| Formula | Space group | Case | measured | Theory | Remark | E_f [eV per atom] |
|---|---|---|---|---|---|---|
| LiYF4 | R-3m | - | - | DFT (r2SCAN) | doubtful: it includes the strain energy of another functional's geometry | -3.91 |
| NbFeCo3Cu3 | P-4m2 | - | - | DFT-PBEsol | - | 0.05 |
| Ti₃NbSi₈ | Amm2 | - | - | DFT (LDA) | - | -0.64 |
| AlB₃N₂As₂ | Pmm2 | - | - | rev-vdW-DF2 | - | -0.04 |
| K2CoTe2O6 | C2/m | - | - | PBE+U | - | -1.65 |
| orthorhombic tridymite (silicon dioxide) | C222₁ | - | SiO2 (α): formation enthalpy -3.146 eV/atom (single crystal, 298.15 K, calorimetry) | PBE+D3(BJ) | doubtful: it includes the strain energy of another functional's geometry | -2.59 |
| KBeSb | P63/mmc | - | - | PET-MAD-S 1.6 (machine-learned potential) | - | -0.37 |
| TiSn2S3Se3 | P3m1 | - | - | DFT (r2SCAN) | doubtful: it includes the strain energy of another functional's geometry | -0.74 |
| AgCuO | Cmcm | - | - | DFT-PBEsol | - | -0.24 |
| Sc₈Se₃Te | P3m1 | - | - | r2SCAN+D3(BJ) | - | -1.06 |
| ScInAl₂N₄ | I-4 | - | - | MACE-MPA-0 (machine-learned potential) | - | -1.08 |
| ScTaC2 | P63/mmc | - | - | DFT-PBEsol | - | -0.64 |
| K₂Li₂GeSe₄ | Fddd | - | - | DFT-PBE | - | -0.99 |
| Sr₃Hf₂TiO₉ | P4/mmm | - | - | MACE-MPA-0 (machine-learned potential) | - | -3.43 |
| TiSnTaSe₆ | - | 2D sheet | - | PET-OMAD-S (machine-learned potential) | - | -0.70 |
| Ti₂TaAlRu₄ | P4/mmm | - | - | PET-OMat-S (machine-learned potential) | - | -0.72 |
| SiSH₂ | P4/mmm | - | - | SCAN | - | 0.15 |
| YInAl₂N₄ | C2/m | - | - | WC | doubtful: it includes the strain energy of another functional's geometry | -0.94 |
| Sm4Co2Cd3P6 | Cmcm | - | - | DFT-PBE | - | -0.74 |
| Zr₃Mo₃GaSn | R3 | - | - | DFT-PBEsol | - | -0.17 |
| NaCuI2O6 | Pc | - | - | PBE+rVV10L | doubtful: it includes the strain energy of another functional's geometry | -0.70 |
| TiSi₂O₆ | C222 | - | - | DFT (r2SCAN) | - | -3.06 |
| HfW₃Si₃Ge | Pm | - | - | DFT (r2SCAN) | doubtful: it includes the strain energy of another functional's geometry | -0.07 |
| ScInGa₂O₆ | R3 | - | - | SevenNet-0+D3(BJ) (machine-learned potential) | - | -2.28 |
| NaSn₂As₂ | R-3m | - | - | PBE+D3 | doubtful: it includes the strain energy of another functional's geometry | -0.26 |
| TlAl₂ | P-3m1 | - | - | DFT-PBEsol | - | 0.23 |
| In2AlSbAs2 | Cm | - | - | DFT-PBE | - | -0.24 |
| Ag₂CdHgAs₂S₆ | P1 | - | - | DFT (r2SCAN) | - | -0.29 |
| IrPtGeSi | Pmn2₁ | - | - | DFT-PBEsol | - | -0.62 |
| GeWO5 | Amm2 | - | - | DFT-PBEsol | - | -1.77 |
| GeLaYO₄ | I4mm | - | - | DFT (LDA) | doubtful: it includes the strain energy of another functional's geometry | -2.85 |
| Cr₃ZnFe₈O₁₆ | P-4m2 | - | - | PBE+U | - | -1.73 |